DFT results

[RPBE] Nb at the Cu(111)/bcc Ta(110) coincidence interface, A = 0.78 nm² per solute, coincidence lattice of 14:10 surface meshes, azimuthal rotation 10.2°, Ta strained by 3.1% and -2.7% (remark: the same calculation in r2SCAN missed its lab check; an idealized interface, with no sites tried inside the Ta; the conductor would break within itself first): Rice-Wang change in the work of separation per solute atom (negative if embrittling) (solute on the Ta fracture surface) = 0.91 eV
[DFT (LDA)] Mn at the Σ9 symmetric tilt GB in fcc Rh with boundary plane (221) and tilt axis [11̄0], substitutional at Rh site, 4.62 solute atoms/nm²: magnetic moment of the Mn solute = 2.75 μB
[harmonic transition-state theory on RPBE//rev-vdW-DF2] ALD surface step H₂* + F* → HF* + H* on Ir(211) with 14.6 nm⁻² of preadsorbed F, surface cell area 1.09 nm² (remark: an adsorbed state may be short-lived; the layer rearranges into a lower form than its reference; the layer has a lower arrangement that the search missed; the layer rearranges into a higher form than its reference, and a lower one may exist): log10 of the backward rate constant in s⁻¹ (300 °C, per site at unit coverages) = -6.9
[PBEsol (partly with r2SCAN force constants) + T-matrix and Boltzmann transport] rutile SnO₂, Liᵢ defect, +1 charge state, excluding phonon scattering by free carriers, isotropic average (remark: the same calculation in r2SCAN missed its lab check on dopants that give free carriers; the defect's scattering is probably a little low): threshold defect concentration (lowering the lattice thermal conductivity at 300 K by 10%) = 6.3e+19 cm⁻³
[r2SCAN+rVV10] amorphous SiO₂ surface model (OH coverage = 4.1 nm⁻²), band of the Si-O stretch of O bonded to Hf and Si (mixed with the bend of OH bonded to Hf and Si; the higher in wavenumber of 2 such; one mode per cell) at the reacting site after the step O-H* + O-Hf(OH)3* → (O)2Hf(OH)2* + H2O (earlier: HfCl4 binds at O-H and loses Cl as HCl, then H2O replaces the grafted group's Cl with OH, releasing HCl (three times)), cell area 1.5 nm² (remark: such values missed their lab check in r2SCAN+rVV10; one small patch, and a learned potential made the glass; the product may have lower forms): harmonic wavenumber = 1077 cm-1, harmonic wavenumber with D in place of H = 1066 cm-1
[r2SCAN ΔSCF on HSE06 geometries] SiO₂ on polar-face GaN, O atom (bonded to 2 Si at 1.57 to 1.68 Å with an angle of 132°; 2.9 Å from the defect's centre; 3.2 Å into the amorphous SiO2 from the interface at the Ga face (0001) of GaN) at an O vacancy (charge +2; 0.7 Å into the amorphous SiO2 from the interface at the Ga face (0001) of GaN) in a stack (remark: atoms' shifts narrowly missed their lab check; one small model of the interface): core-level O 1s binding-energy shift (relative to the mean line inside the amorphous SiO2 without the defect) = 2.02 eV
[TASK on r2SCAN geometries] niobium-doped Ga₂O₃ in the α (R-3c) phase (Nb on 3.12% of Ga sites, 1.3×10²¹ Nb atoms per cm³), without spin-orbit coupling, periodic arrangement of neutral dopant atoms, undoped bulk r2SCAN cell dimensions (remark: not checked against measurements): band velocity relative to the undoped band's (corrected for the array's band folding, conduction band, at the level that one electron per dopant would reach) = 0.99, spectral weight kept by the unfolded band (conduction band, at the level that one electron per dopant would reach) = 96 %, share of the band on Nb (conduction band, at the level that one electron per dopant would reach) = 0.8 %, share of the band on the replaced atom before doping (conduction band, at the level that one electron per dopant would reach) = 1.7 %
[r2SCAN+rVV10] Ru3 cluster on H-terminated Si(111) (one H per top Si atom), lowest energy found, reactions with the surface allowed (remark: this method missed its lab check; an atom lies within the surface; the lowest form lies wholly beneath the top layer; it reacts with the surface, and a lower structure may well be missing): binding energy per atom against isolated adatoms (positive if bound) = 0.62 eV, energy per atom relative to the bulk metal = 1.19 eV
[r2SCAN on HSE06 geometries] AlN, Ga_Al-S_N pair, charge 0, spin 1/2, about Cs symmetry, nucleus: Al with 4 N at 1.89 to 1.92 Å, 2.64 Å from the atom with the most spin, mean of 2 alike: net spin on the atom (in its Voronoi cell) = 0.073 electrons
[detailed balance with unit sticking on optB88-vdW//rev-vdW-DF2] AlCl₃ on Ni(111) (remark: the same calculation in rev-vdW-DF2 missed its lab check on binding energies; some starts fell apart, so it may be short-lived): log10 of the desorption rate constant in s⁻¹ (200 °C) = -2.8, log10 of the desorption rate constant in s⁻¹ (300 °C) = 0.4, log10 of the desorption rate constant in s⁻¹ (400 °C) = 2.7
[DFT-r2SCAN] HfSi₂ (space group Cmcm, No. 63), C49 phase (c < a < b setting), uniaxial tension along [001], lateral stresses relaxed (remark: this method missed its lab check; in r2SCAN an instability sets in before the peak): ideal tensile strength (first peak of the true stress) = 28.2 GPa, ratio of the ideal strength to the Young's modulus = 0.111
[DFT-HSE06] monoclinic ZrO₂, Mg_Zr-Ta_Zr pair, charge 0, spin 1/2, about C1 symmetry, nucleus: O with 2 Zr at 2.02 Å and 1 Mg at 2.12 Å, 2.73 Å from the atom with the most spin (remark: this charge is never the stable one): principal ¹⁷O hyperfine value (smallest in size) = -0.02 MHz, principal ¹⁷O hyperfine value (middle in size) = -0.17 MHz, principal ¹⁷O hyperfine value (largest in size) = -17.4 MHz, core-polarization part of the isotropic ¹⁷O hyperfine coupling = 4.64 MHz
[HSE06+D3(BJ)//r2SCAN+rVV10] cluster of 6 silver atoms on hydroxylated monoclinic HfO₂(1̄11) with terminal and bridging OH densities of 2.3 and 2.3 per nm², unreacted on the surface (remark: the same calculation in r2SCAN+rVV10 missed its lab check): energy of the heaped or upright form less the flat-lying form = -0.24 eV
[DFT-PBEsol] zinc-blende ZnS(110), with one H2S for each top Zn, a third of them split into SH and H, band of the less bonded S-H stretch of hydrogen-bonded SH2 bonded to Zn (2 modes per cell) at the reacting site before the step S-H* + MoO2Cl2 → S-MoO2Cl* + HCl, 1.2 nm² cell (remark: not checked against measurements): infrared intensity (per cell, field normal to the surface) = 6.7 km/mol
[HSE06 + one-dimensional multiphonon theory] zinc blende Si₀.₅Ge₀.₅ (space group F4̄3m, No. 216), Va_Ge-Va_Ge pair, ordered alloy, total magnetic moment 0 μB for q = 0 and 1 μB for q = -1 (remark: the same atoms are lower as another defect; the spin is unsure; may be a broken-symmetry spin state; from an extrapolated curve; other routes probably dominate; such values missed their lab check badly, and real capture can be far faster): direct multiphonon capture cross-section at 300 K (hole capture at charge -1) = 3.8e-15 cm², direct multiphonon capture cross-section at 150 K (hole capture at charge -1) = 6e-16 cm², direct multiphonon capture cross-section at 450 K (hole capture at charge -1) = 1.1e-14 cm², direct multiphonon capture coefficient at 300 K (hole capture at charge -1) = 6.6e-08 cm³/s, activation energy of the capture cross-section near 300 K (hole capture at charge -1) = 0.07 eV
[DFT-PBEsol] lone Sn ad-atom on Pd(100) (remark: the same calculation in r2SCAN+rVV10 missed its lab check on metal adatoms): adsorption energy from the free atom (negative if bound) = -5.774 eV
[PBEsol + Landauer transport] Mn-for-Al substitution at the Σ7 [1̄11] (321) symmetrical tilt GB of NiAl (CsCl prototype), with 1.09 solute atoms per square nanometre (remark: the same calculation in r2SCAN missed its lab check on pure metals' clean boundaries; what a magnetic solute adds depends strongly on the functional; may not be converged): specific resistance added to the clean boundary's = 0.043 fΩ m², specific resistance = 0.752 fΩ m², mean electron reflection probability = 44.1 %, Landauer conductance per area = 0.5861 ×10¹⁵ S/m²
[HSE06 on r2SCAN geometries] a-Ga-Zn-O (cation ratio Ga:Zn = 2:1), Ga atom (bonded to 4 O; 3.57 Å from the defect) at interstitial H (charge -1; as H on metal; nearest metals Ga at 1.6 Å, Ga at 3.3 Å, Ga at 3.4 Å, Ga at 3.5 Å and Ga at 3.5 Å) (remark: such values missed their lab check; a learned potential made the glass; usually not the lowest form at this charge; the sign means little, as η is near 1): quadrupole coupling C_Q of ⁷¹Ga = 15.2 MHz
[DD-PBE0 on HSE06 geometries] zircon-type HfSiO₄, B_Si-F_O pair, charge +1, spin 1/2, about Cs symmetry, nucleus: O with 1 Si at 1.63 Å and 2 Hf at 2.09 to 2.34 Å, 2.85 Å from the atom with the most spin, mean of 2 alike: isotropic ¹⁷O hyperfine coupling a = -3.41 MHz, axial ¹⁷O hyperfine coupling b (A∥ = a + 2b) = -3.46 MHz, net spin on the atom (in its Voronoi cell) = 0.017 electrons
[r2SCAN+rVV10] Ca,W-codoped polar orthorhombic HfO₂ (Pca2₁) with 6.25% Ca and 6.25% W on the cation sites, σ = 0, Hf₂₈Ca₂W₂O₆₄ SQS (one configuration), lowest path found for P reversal of 32 f.u., no constraint on the path: volume per cation site (at the transition state) = 33.54 Å³, calculated band gap (at the transition state) = 3.04 eV
[DFT-r2SCAN] a-Ga-Zn-O (cation ratio Ga:Zn = 1:1), O atom (neighbours Ga at 1.84 Å (which has 4 O), Zn at 1.99 Å (5 O), Zn at 2.05 Å (4 O), Zn at 2.11 Å (4 O)), sample 7, generated by quenching, no defect introduced (remark: not checked against measurements; a learned potential made the glass): initial-state O 1s binding-energy shift (relative to its element's mean in the defect-free film) = -0.08 eV
[r2SCAN+rVV10 with HSE06 band edges + a hydrogenic model with r2SCAN's band mass] rhombohedral Bi2Se3 (space group R-3m), Ta on Bi's site, in the growth that favours it most, with chemical potentials relative to the elements of -1.35 eV for Ta and 0 eV for Bi (remark: not checked against measurements): formation energy with Fermi level at valence band top (charge +1) = 0.34 eV, formation energy with Fermi level at valence band top (charge 0) = 1.15 eV
[r2SCAN+rVV10 on r2SCAN geometries] an extra Ge atom in amorphous SiOₓ with x = 1.5, charge 0, mean over cells (remark: not checked against measurements; the glass is a bond-switching model; an electronic state is unsure): barrier to migrate 10 Å from its lowest site = 2.41 eV
[r2SCAN with HSE06 band edges + a polaron self-interaction correction] zircon (ZrSiO₄), Ca_Si defect: zero phonon line (electron capture at charge -1) = 4.11 eV, relaxation energy (electron capture at charge -1) = 1.62 eV, mean phonon energy (electron capture at charge -1) = 77 meV, lower bound on the Huang Rhys factor (electron capture at charge -1) = 21.0, classical barrier to nonradiative capture (electron capture at charge -1) = 0.95 eV, emission width at 300 K (electron capture at charge -1) = 0.88 eV